the aqueous equilibrium [Mo(H2O)6]³⁺ + SO4²⁻ ⇌ [Mo(SO4)(H2O)5]⁺ + H2O, ligand, in any protonation state: sulfate / r2SCAN-D4/SMD//B3LYP-D4 with no outer waters (remark: the same calculation in ωB97M-V/SMD missed its lab check; the method's mean absolute error on like measurements is 10.1 log units) / log10 K$_{assoc}$ at T = 25 °C: 19.3
GaAs:Sb (F-43m, [Sb] = 1.4×10²¹ cm⁻³, 6.25% of the As sublattice), periodic array of neutral dopants, at the undoped r2SCAN lattice, no spin-orbit coupling / LAK on r2SCAN geometries (remark: not checked against measurements) / CBM-referenced L-valley energy of the dopant-free host: 0.276 eV / change in L-valley energy upon doping, measured from the conduction band edge: -0.034 eV
the reaction Hf(NH3)Br* → HfBr* + NH3* on Hf/N-terminated HfN(100) / rev-vdW-DF2 (remark: this method puts whole depositions too far uphill) / ΔE of reaction with adsorbates at infinite separation: 0.08 eV
aqueous etching of the Hf-O bond in a Hf(OH)$_3$-OAl(OH)$_2$(H$_2$O) cluster modelling doped or mixed HfO$_2$ by anionic OH⁻, 3 further explicit waters, etchant at 1 mol/L, hydrolysis / ωB97M-V/C-PCM//B3LYP-D4 (remark: this method missed its lab check; the metal has fewer neighbors than in many solids, so may react far more easily than its film; the metal may hold too few waters; ωB97M-V's barriers on metals are below measured ones; forms with a further bridge, which can be much lower, were left out) / Gibbs energy of activation at 25 °C taken as the largest increase from the reactants or any preceding minimum: 39.1 kJ/mol / log10 of the per-bond transition state theory rate in s⁻¹ at 25 °C in 1 M etchant: 5.9
O dangling bond (backed by one Al) near the interface of amorphous Al$_2$O$_3$ on monolayer MoS$_2$, 0.3 Å into the amorphous Al2O3 from interface 2 / HSE06+D3(BJ) (remark: one site in one model; a metastable level; a nearby site is lower; a lower state of another sort isn't counted; includes a wider rearrangement of the stack; the carrier is trapped on other atoms nearby; not converged with the cell's size; this method missed its lab check; includes rebonding) / ΔQ = (Σ m$_i$ ΔR_i²)^½ between charge states 0 and -1: 7.5 amu^½ Å
zircon (ZrSiO$_4$), La substituting for Zr next to H in an interstitial position, in its lowest form at each charge / DD-r2SCAN (remark: not checked against measurements) / (+2/0) transition level above the valence band: 0.78 eV / dε(+2/0)/dP, referenced to the VBM: -3 meV/GPa / d(E$_C$ − E$_T$)/dp, +2/0 level: 30 meV/GPa
a-In$_2$O$_3$, In atom (bonded to 6 O; 3.24 Å from the defect) at two interstitial H from a split H2 (charge 0; as one H on metal and a hydroxyl; the metals nearest to either H are In at 1.9 Å, In at 2.1 Å, In at 2.6 Å, In at 2.6 Å and In at 3.1 Å) / LAK on r2SCAN geometries (remark: such values missed their lab check, which had only other elements; a learned potential made the glass; includes a lasting rearrangement of the glass; the sign means little, as η is near 1) / nuclear quadrupole interaction constant C_Q(¹¹⁵In): 146 MHz
wurtzite Al0.75Sc0.25N with Si on 6.25% of the cation sites and compensating vacancies on 2.08% of the cation sites, (0001) film at -3% biaxial strain, one quasi-random Al32Sc12Si3N48 cell, uniform polarization reversal through the layered hexagonal structure / r2SCAN (remark: the same calculation in r2SCAN+rVV10 missed its lab check; real films switch at far lower fields) / homogeneous-switching coercive field from the path's steepest slope, forward: 40.0 MV/cm / intrinsic switching field from the maximum slope of the energy path, backward: 40.5 MV/cm